* SiHCl(ads) → SiCl(ads) + H(ads) on CoSi2(110) with mixed Co/Si termination: rev-vdW-DF2 (remark: this method missed its lab check) activation energy from the adsorbed reactant 0.03 eV
* reaction AlH(Cp)* → AlH* + (Cp)* on Al/Sc-terminated Al3Sc(111): optB88-vdW//rev-vdW-DF2 (remark: the same calculation in rev-vdW-DF2 missed its lab check) activation energy from the adsorbed reactant 0.54 eV
* Ru(C2H5)(CO)2(a) → Ru(C2H5)(CO)(a) + CO(a) on the ruthenium (0001) surface: rev-vdW-DF2 (remark: this method missed its lab check) activation energy from the adsorbed reactant 0.18 eV
* reaction chain-C6* → 2 CCC* on Al-terminated θ-CuAl2(001), chain-C6: a chain of bare carbon atoms: rev-vdW-DF2 (remark: this method missed its lab check; a much lower path may exist) activation energy from the adsorbed reactant 1.63 eV
* reaction Ru(acac)2(CO)2* → Ru(CH3C(O)CC(CH3)O)(acac)(CO)2* + H* on Al-terminated RuAl(100), acac: acetylacetonate: RPBE//rev-vdW-DF2 activation energy from the adsorbed reactant 0.99 eV, E_a,app (from the gas-phase reactant) -0.55 eV
* CH2C(O)CHC(CH2)O(a) → CH2C(CH)O(a) + CH2CO(a) on the nickel (111) surface: optB88-vdW//rev-vdW-DF2 (remark: the same calculation in rev-vdW-DF2 missed its lab check) activation energy from the adsorbed reactant 1.21 eV
* the reaction SiH2F2* → SiH2F* + F* on Si-terminated NiSi2(111): rev-vdW-DF2 (remark: this method missed its lab check) activation energy from the adsorbed reactant 0.92 eV, E_a,app (from the gas-phase reactant) 0.71 eV
* the reaction Ir(CH2CHCCH2)(Cp)* → Ir(Cp)* + CH2CHCCH2* on Ir(211): r2SCAN+rVV10//rev-vdW-DF2 (remark: the same calculation in rev-vdW-DF2 missed its lab check) activation energy from the adsorbed reactant 0.44 eV